DFT results

## TiWMoAl (F-43m)
DFT-PBEsol results
remark: doubtful
electrical resistivity at 300 K: 96.2 uOhm cm

## BeCdSSe (P3m1), under biaxial strain of -1.5% in the (0001) plane
MACE-MPA-0 (machine-learned potential) results
strain energy per atom: 2.470 meV/atom
mean in-plane normal stress in the tension-positive convention: -1.227 GPa

## Ta$_{2}$AgAl$_{5}$ (P4/mmm)
PET-OMAD-S (machine-learned potential) results
remark: without LO-TO splitting
highest optical phonon frequency at Γ: 320 cm-1

## CuAlTe$_{2}$ (copper aluminum telluride) (I-42d)
PET-OMAD-S (machine-learned potential) results
elastic constant C$_{44}$: 29.89 GPa
frequency of the highest optical mode at Γ in the computed cell: 310.7 cm-1
isotropic Poisson ratio (VRH): 0.333
polycrystalline longitudinal sound velocity: 3.987 km/s
polycrystalline shear wave velocity: 1.997 km/s
elastic Debye temperature θ$_{D}$: 222.4 K
experimental value: Debye temperature = 303 K (chalcopyrite)